Simulation summary

formula, case, method, remark, thermochemical threshold energy at 0 K [eV]
gas-phase dissociative electron attachment e⁻ + IrH(chd) → IrH⁻ + chd, "chd: 1,3-cyclohexadiene", ωB97M-V//ωB97X-D3(BJ), not checked against measurements, 1.73